DFT results

Crystal, Symmetry, System, Functional, Remark, Result
hexagonal BN, -, Be dopant on a B site (BeB), HSE06 hybrid DFT, further charges may be stable, emission bandwidth at 300 K for electron capture by a center of charge 0 0.54 eV
Cu2BeSiSe4, "I-42m, tetragonal", "F dopant on a Se site (FSe), Δμ at the growth limit of lowest defect ΔH_f", r²SCAN with HSE06 band edges, -, E_form (E_F at midgap) 1.67 eV
Zr6C2O3N, C2/m, "(001) surface, ending in half a plane of O over 3 Zr", r2SCAN meta-GGA, -, E_surf 1.35 J/m²
rock-salt SrSe (100), -, "SrSe-terminated, with SrSe beneath, from the bulk band edges", HSE06 hybrid DFT, -, ionization potential 5.09 eV
Fe2P-type Mn2P (11-21), -, "MnP-terminated, with Mn beneath and, on the other side, terminated by 2 P, with 2 Mn beneath", r2SCAN meta-GGA, -, surface energy γ̄ (mean of top and bottom surfaces) 1.37 J/m²; directionally averaged mean tensile surface stress f -0.1 N/m
monoclinic HfO2, -, Sr–La defect pair (SrHf–LaHf), HSE06 hybrid DFT, the host may rearrange around La_Hf–Sr_Hf(-1); the host may rearrange around Sr_Hf(0), complex binding energy for La_Hf (q = -1) + Sr_Hf (q = 0) ⇌ (La_Hf–Sr_Hf) (q = -1) (energy released on pairing) 0.55 eV
Zr3Te, "I-4, tetragonal", -, r2SCAN meta-GGA, -, formation energy per atom -0.58 eV/atom
DyIr2B2 (001), "Fddd, orthorhombic", "DyB2-terminated, with 2 Ir beneath", r2SCAN meta-GGA, -, E_vac − E_F 3.43 eV
dolerophanite (Cu2O(SO4)), -, "(001) facet, O-terminated, with S beneath", r2SCAN meta-GGA, -, outward relaxation of surface O atoms relative to the slab center 0.09 Å
Mg5In5Ga2 (31-3), "C2/m, monoclinic", "Mg5In5Ga2-terminated, with Mg5In5Ga2 beneath", r2SCAN meta-GGA, -, isotropic surface stress f (tensile positive) 1.2 N/m
Ni3Sn(PO4)4 (10-1), "Pm, monoclinic", "terminated by a half-occupied layer of O, with NiO beneath, from the bulk band edges", r2SCAN meta-GGA, -, electron affinity (EA) 6.95 eV
MgGeN2, Cm, "Ge on N's site, site 2a at 0.2 0 0.09", r²SCAN with HSE06 band edges, further charges may be stable, "spectral width of the emission at T = 300 K (h⁺ capture, initial q = -1) 0.45 eV"
BaRuO4F, P-1, "(001) surface, ending in 2 O over Ru, from the bulk band edges", HSE06 hybrid DFT, -, electron affinity (EA) 4.94 eV
baddeleyite (ZrO2), -, Mg–Ga defect pair (MgZr–GaZr), HSE06 hybrid DFT, -, "complex binding energy for E_F = E_v + E_g/2 (energy released on pairing) -0.16 eV; complex binding energy for n-type limit, E_F = E_c (energy released on pairing) -0.16 eV"
zinc-blende InP, -, H–Zn defect pair (H_i–Zn_In), r2SCAN meta-GGA, -, complex binding energy for Zn_In (q = -1) + H_i (q = +1) ⇌ (Zn_In–H_i) (q = 0) (energy released on pairing) 0.84 eV
CuGa3P2Se2, P-4m2, "Cu and Ga on each other's sites, charge: 0", r2SCAN meta-GGA, -, energy required to interchange two atoms on nearby lattice sites 0.53 eV
2H-TaSe2, -, -, r²SCAN+rVV10, -, distance between the nearest tantalum and selenium atoms 2.60 Å
ZnTe, F-43m, interstitial H, r2SCAN meta-GGA, -, metastable ε(1+/0) − E_v 1.22 eV; metastable ε(0/1−) − E_v 0.42 eV
RbTmO2, "R-3m, rhombohedral", "Ba dopant on a Rb site (BaRb), Δμ at the growth limit of lowest defect ΔH_f", r²SCAN with HSE06 band edges, further charges may be stable, E_form (E_F at midgap) 0.00 eV
Cu2HgIn2S5, "Cm, monoclinic", "Cu-on-In antisite defect (CuIn), Wyckoff position 2a at (0.79, 0, 0.81), chemical potentials most favourable to the defect", r²SCAN with HSE06 band edges, further charges may be stable, ΔE_f(q = 0) with the Fermi energy at the VBM 1.20 eV; ΔE_f(q = -1) with the Fermi energy at the VBM 1.23 eV; ΔE_f(q = -2) with the Fermi energy at the VBM 1.33 eV
Sc2Te (100), "Pnma, orthorhombic", "Te-terminated, with Sc beneath", r2SCAN meta-GGA, -, isotropic surface stress f (tensile positive) 0.1 N/m
Ca4Nb2O9, "P21/c, monoclinic", "Ca vacancy (VCa), 4e (0.41, 0.05, 0.16)", r²SCAN with HSE06 band edges, "By its imaginary polar vibration the perfect crystal would distort at 0 K, and these numbers are for the undistorted form", unpaired-spin count for q = +4 0.00; unpaired-spin count for q = +3 1; unpaired-spin count for q = +2 0.00; unpaired-spin count for q = -1 1; unpaired-spin count for q = -2 0.00
Ba2InNbO6 (111), "Fm-3m, cubic", "terminated by a half-occupied layer of In, with BaO3 beneath, from the bulk band edges", r2SCAN meta-GGA, -, electron affinity (EA) 0.43 eV
α-quartz SiO2, "P3221, trigonal", Sn–Ga defect pair (SnSi–GaSi), r2SCAN meta-GGA, the host may rearrange around Ga_Si–Sn_Si(+1), ε(1+/0) − E_v -0.21 eV
Cs2CrO4, Pnma, "(100) surface, ending in Cs over O", r2SCAN meta-GGA, -, E_surf 0.28 J/m²
MgGa5O8 (110), "F-43m, cubic", "terminated by a half-occupied layer of O, with a half-occupied layer of Ga, a half-occupied layer of O and MgGa3O4 beneath", r2SCAN meta-GGA, -, outward relaxation of surface O atoms relative to the slab center -0.04 Å
Te2SO7 (100), "Pmn21, orthorhombic", "O-terminated, with Te beneath, from the bulk band edges", r²SCAN+rVV10, -, electron affinity (EA) 3.46 eV
Bi2Mg4O9, P-3c1, "(0001) surface, ending in Mg over 3 O", r2SCAN meta-GGA, -, outward relaxation of surface Mg atoms relative to the slab center -0.58 Å
KPO2F2, Pnma, "(100) surface, ending in half a plane of F over K", r2SCAN meta-GGA, -, filled surface-state level above E_v 0.39 eV; isotropic surface stress f (tensile positive) 0.0 N/m
ZrSi0.5Ge0.5, "Pnma, orthorhombic", random solid solution, r2SCAN meta-GGA, -, average nearest-neighbor distance d(Zr–Ge) 2.82 Å; average nearest-neighbor distance d(Zr–Si) 2.80 Å; mean nearest-neighbour Ge–Ge distance 2.61 Å; average nearest-neighbor distance d(Ge–Si) 2.55 Å; mean nearest-neighbour Si–Si distance 2.49 Å
β-Si3N4, -, "H dopant on a N site (HN), 2c position, (x, y, z) = (1/3, 2/3, 0.25)", r²SCAN with HSE06 band edges, -, ε(2+/0) − E_v 2.10 eV; E_c − ε(2+/0) 3.67 eV; ε(0/2−) − E_v 4.45 eV; E_c − ε(0/2−) 1.32 eV
Ba3LaInO6 (12-32), "R-3c, rhombohedral", "terminated by a half-occupied layer of La2O2, with O, Ba and 2 O beneath", r2SCAN meta-GGA, -, outward relaxation of surface La atoms relative to the slab center 0.07 Å; outward relaxation of surface O atoms relative to the slab center -0.23 Å